Simulation summary

| Crystal | Space group | Case | Method | Remark | Result |
|---|---|---|---|---|---|
| gaseous AlH2(SiMe3) | - | name: dihydrido(trimethylsilyl)aluminium | ωB97M-V//ωB97X-D3(BJ) | - | change in the cation's energy on relaxing from the neutral's geometry -0.85 eV; change in the anion's energy on relaxing from the neutral's geometry -0.18 eV |
| the gas-phase dissociative ionization e⁻ + TaO(OMe)2 → Ta(OMe)2 + O⁺ + 2 e⁻ | - | - | r²SCAN-D4//ωB97X-D3(BJ) | not checked against measurements; a ground state's spin is unsure | thermochemical threshold energy at 0 K 21.63 eV |
| gas-phase reaction GeH3(NEt2) → GeH4 + EtN=CHMe | - | - | ωB97M-V//PBE0-D3(BJ) | not checked against measurements | reaction enthalpy at 298 K 63.8 kJ/mol; Gibbs energy of reaction at 298 K and 1 bar 19 kJ/mol; Gibbs energy of reaction at 500 K and 1 bar -13 kJ/mol; Gibbs energy of reaction at 700 K and 1 bar -44 kJ/mol |
| zinc-blende Si0.5Ge0.5 | - | substitutional Mn on the Si site, an ordered alloy, net spin 3 μB at charge 0 and 4 μB at charge -1 | hybrid DFT (HSE06) | may be a broken-symmetry spin state; such values missed their lab check | emission width at 0 K (electron capture at charge 0) 0.08 eV; emission width at 0 K (hole capture at charge -1) 0.06 eV |
| CH2CH(a) → C2H2(a) + H(a) on the Mo(110) facet | - | - | harmonic transition-state theory on rev-vdW-DF2 | this method missed its lab check on barriers; the saddle is mainly another motion than the bond's breaking | log10 of the forward rate constant in s⁻¹ (200 °C) 12.3; log10 of the forward rate constant in s⁻¹ (300 °C) 12.3; log10 of the forward rate constant in s⁻¹ (400 °C) 12.4; log10 of the backward rate constant in s⁻¹ (300 °C, per site at unit coverages) 2.1 |
| HfO2 on In2O3 (both amorphous) | - | model's 3 Hf atoms bonded to eight O in the amorphous HfO2 in a stack | PBEsol on HSE06 geometries | atoms' shifts narrowly missed their lab check; one small model of the interface; the frozen core made Hf's shifts 21% too large in test molecules | mean initial-state Hf 4f binding-energy shift (relative to the mean line inside the amorphous HfO2) -0.04 eV; lowest initial-state Hf 4f binding-energy shift (relative to the mean line inside the amorphous HfO2) -0.36 eV; highest initial-state Hf 4f binding-energy shift (relative to the mean line inside the amorphous HfO2) 0.18 eV |
| aqueous conversion of [In(NH3)5(H2O)]³⁺ (octahedral, singlet) to [In(NH3)5]³⁺ (trigonal bipyramidal, singlet) | - | balanced by liquid water | LC-ωPBE-D3(BJ)/SMD//B3LYP-D4 with no outer waters | not checked against measurements | standard Gibbs energy change at 25 °C 11.7 kJ/mol |
| Σ7(321)[-111] symmetric tilt GB of CsCl-type NiAl with S replacing Al | - | 1.09 solute atoms per nm² | DFT (r2SCAN) | not checked against measurements | segregation energy from the same sort of site in bulk NiAl (negative if bound) (most stable site) -1.24 eV |
| OH-terminated α-cristobalite SiO2(101) with 4.9 single Si-OH groups per nm² | - | band of the antisymmetric Hf-Cl stretch of Cl bonded to Hf (the higher in wavenumber of 2 such; one mode per cell) at the reacting site after the step Hf-O-H* + HfCl4 → Hf-O-HfCl3* + HCl (earlier: HfCl4 binds at O-H and loses Cl as HCl, then H2O replaces the grafted group's Cl with OH, releasing HCl (three times)), 1.6 nm² cell | rev-vdW-DF2 | not checked against measurements; the product may have lower forms; less sure, as it couples to atoms that were held | infrared intensity (per cell, field normal to the surface) 19 km/mol |
| amorphous In-Ga-Zn-O (In:Ga:Zn = 1:3:2) | - | O atom (bonded to 1 In and 2 Ga; 3.57 Å from the defect) at an O vacancy (charge +2; the missing O was bonded to 2 In and 2 Zn; nearest metals In at 2.0 Å, In at 2.2 Å, Zn at 2.7 Å, Zn at 3.2 Å and Zn at 3.7 Å) | DFT (r2SCAN) | such values missed their lab check; a learned potential made the glass | quadrupole coupling C_Q of ¹⁷O 4.30 MHz; field-gradient asymmetry η 0.84 |
| Mo native oxide, modeled as a-MoO3 with 4.1 OH/nm² | - | acetylacetone (enol) adsorbed, 1.46 nm² cell, gas at 10 Pa | transition-state theory on ωB97M-V//r²SCAN+rVV10 | not checked against measurements; a structure isn't fully relaxed; one patch of a glass that a learned potential made | log10 of the equilibrium fractional coverage by the intact molecule, ignoring reactions (250 °C) -5.8 |
| aqueous cleavage of the B-O bond of B(OH)2-OPO(OH)2 (a cluster model of borophosphosilicate glass) by acid hydrolysis with H3O⁺ | - | 3 further explicit waters, etchant at 1 mol/L, associative path | ωB97M-V/C-PCM//B3LYP-D4 | this method missed its lab check; in ωB97M-V/SMD it lies below a neighboring minimum, so is no barrier from that side; probably too high, as the hydronium must stay beside the bond | Gibbs energy of the second transition state relative to the separated reactants (H transfer, 25 °C) 47.2 kJ/mol |
| (0001) face of beta-Si3N4 bearing 6.0 NH2 and 6.0 NH species per square nanometre | - | C atom (in C10H24N3W; bonded to N and 3 C; one of 2 alike) of the adsorbed product of the step N-H* + W(NtBu)2(NMe2)2 → N-W(NtBu)2(NMe2)* + HNMe2, coverage 0.67 per nm² | r²SCAN on r²SCAN+rVV10 geometries | the product may have lower forms | Bader charge of C (ground state) 0.45 e; Bader charge of C (with the core hole, counting its charge) -0.66 e; adsorbate's gain of Bader electrons with the core hole (which overstates the charge transfer) 0.13; range of the initial-state C 1s shifts over the like atoms (highest less lowest) 0.12 eV |
| Ca replacing a host Li atom at the 180° domain wall lying in the (11-20) plane of ferroelectric LiNbO3 (R3c) | - | the Y wall, charge +1, defect at (0.25, 0.25, 0.25) of the non-polar parent's rhombohedral cell, one defect per 82 Å² of wall | r²SCAN on r²SCAN+rVV10 geometries | not checked against measurements | barrier for the same area of wall without the defect 0.214 eV |
| an O vacancy near the interface of monoclinic HfO2(001) on amorphous SiO2 | - | 2.2 Å into the amorphous SiO2 from interface 1, total charge +1, reaction: among the atoms of Si-H-Si, a step that breaks Hf-O, Hf-O, Si-O, Si-O and Si-H and forms Si-Si and O-H | DFT (r2SCAN) | one path at one site in one model; a more direct path may be much lower; may include a change elsewhere in the stack; not checked against measurements | forward barrier 3.40 eV |
| bulk solid phase of YF3 | Pnma | etch reaction YF3(s) + 2 Hhfac(g) → YF(hfac)2(g) + 2 HF(g) | rev-vdW-DF2//r²SCAN+rVV10 | only r2SCAN+rVV10 has a lab check's verdict | overall reaction energy per atom removed 2.91 eV |
| amorphous InGaZnO4 of low density (5.24 g/cm³) | - | Ga atom (bonded to 4 O at 1.78 to 1.93 Å), defect-free, quenched sample 8 | HSE06 on r²SCAN geometries | such values missed their lab check; a learned potential made the glass | quadrupole coupling C_Q of ⁷¹Ga -33.1 MHz |
| adsorbed BH2Cl on Ir(111) | - | - | detailed balance with unit sticking on rev-vdW-DF2 | this method missed its lab check on binding energies | log10 of the desorption rate constant in s⁻¹ (200 °C) -4.9; log10 of the desorption rate constant in s⁻¹ (300 °C) -1.1; log10 of the desorption rate constant in s⁻¹ (400 °C) 1.5 |
| one Pd atom on a free-standing octahedral (1T) TiS2 monolayer missing one S atom from its upper face | - | - | HSE06+rVV10 on r²SCAN+rVV10 geometries | not checked against measurements; assumes that the spin changes freely | barrier to pass through the sheet from where it lands (from above) 0.92 eV; barrier to pass through the sheet from where it lands (from below) 0.81 eV |
| hydroxylated monoclinic ZrO2(-111) facet bearing 4.5 bridging OH groups per square nanometer | - | reaction HfI4 → HfI3* + I*, 1.33 nm² cell | optB88-vdW//r²SCAN+rVV10 | r2SCAN+rVV10 missed its lab check on barriers; includes a rearrangement of the surface | activation barrier (from the adsorbed state) 0.40 eV |
| reaction Rh(cyclo[CCHCHCHCH])(CO)2* → Rh(CO)2* + cyclo[CCHCHCHCH]* on Si-terminated MnP-type RhSi(011) (axes b < a < c) | - | - | optB88-vdW//rev-vdW-DF2 | this method puts whole depositions too far uphill | reaction energy (each species adsorbed separately) -0.35 eV |
| gas-phase reaction Rh(EtCp)(cod) → Rh(EtCp) + cod | - | cod: 1,5-cyclooctadiene | a collision-limit estimate on r²SCAN-D4//PBE0-D3(BJ) with Lindemann falloff | not checked against measurements; the products need a change of spin | log10 of an upper bound on the rate constant in s⁻¹ (300 °C, in 100 Pa of N2) -13.2 |
| gaseous GeHF2Cl | - | name: chlorodifluorogermane | ωB97X-D3(BJ) | - | Hirshfeld charge on the Ge atom 0.57 e; Hirshfeld charge on the H atom -0.01 e; Hirshfeld charge on each F atom -0.22 e; Hirshfeld charge on the Cl atom -0.11 e |
| TS2 (Al(OH)2(H2O)-SbH2 + HBr, Al–Sb cleavage, AlSb cluster model, aq.) | - | 3 further explicit waters, etchant at 1 mol/L, its parts already together, a path on which the metal first binds the new group; at this point: Al-Sb breaks | ωB97M-V/SMD//B3LYP-D4 | - | Al-Sb Wiberg bond order (bond to the leaving group) 0.23; intrinsic atomic orbital charge on the central Al 1.29 e; intrinsic atomic orbital charge on the leaving Sb -0.49 e |
| polar orthorhombic Hf0.5Zr0.5O2 (space group 29) with a cation-site Ce fraction of 6.25% | - | (111) film at +1% biaxial strain, one quasi-random Hf15Zr15Ce2O64 cell, uniform polarization reversal with the polar and spacer layers swapping roles | HSE06 on r²SCAN+rVV10 geometries | not checked against measurements; may be too low, as this method's own top may lie elsewhere; another path to the same state is lower | switching barrier 50.1 meV per formula unit |
| gas-phase reaction AlMe(OH)2 → AlMe(OH) + OH | - | - | PBE0-D3(BJ) | - | Al-O distance to the leaving ligand in the reactant 1.699 Å; total Wiberg-Mayer bond order to the leaving ligand 0.79; relaxed force constant of the bond that breaks 392 N/m; Bader charge on the leaving ligand in the reactant -0.85 e; electronic dissociation energy to unrelaxed fragments 530 kJ/mol |
| elementary step CHC* → CH* + C* on the Ni termination of δ-Ni2Si(100) in the b < a < c cell setting | - | - | RPBE//rev-vdW-DF2 | - | activation barrier from the adsorbed reactant 2.00 eV |
| amorphous ternary oxide containing indium and gallium in a mole ratio of 1 to 2 | - | O atom (bonded to 3 Ga; 2.56 Å from the defect) at interstitial H (charge -1; as a hydroxyl; nearest metals Ga at 2.3 Å, Ga at 2.5 Å, In at 2.7 Å, Ga at 2.9 Å and In at 3.1 Å) | HSE06 on r²SCAN geometries | such values missed their lab check; a learned potential made the glass; metals trap two of the electrons, and in HSE06 such forms are almost never as stable as charge +1 | quadrupole coupling C_Q of ¹⁷O 4.77 MHz |
| Cu | #225 | Ar at an interstitial site, Ar takes a site of Cu and pushes that atom out, under 1 bar of Ar, if no compound forms | DFT (r2SCAN) | not checked against measurements; the small cell strains the interstitial, raising its energy | log10 of the solubility in Ar atoms per host atom (100 °C) -129.5; log10 of the solubility in Ar atoms per host atom (400 °C) -74.2; log10 of the solubility in Ar atoms per host atom (800 °C) -48.5 |
| gaseous HF⁺ | - | doublet, cation of: hydrogen fluoride | ωB97X-D3(BJ) | - | zero-point energy 0.189 eV; harmonic wavenumber 3046 cm-1 |
| the gas-phase dissociation CF3COMe → CF3 + CH3CO | - | parent molecule: 1,1,1-trifluoroacetone | CCSD(T)//ωB97X-D3(BJ) | not checked against measurements | bond dissociation energy at 0 K 3.63 eV |
| gas-phase dissociative ionization e⁻ + BCl2(OMe) → BCl(OMe)⁺ + Cl + 2 e⁻ | - | - | B2GP-PLYP-D3(BJ)//ωB97X-D3(BJ) | not checked against measurements | thermochemical threshold energy at 0 K 11.58 eV |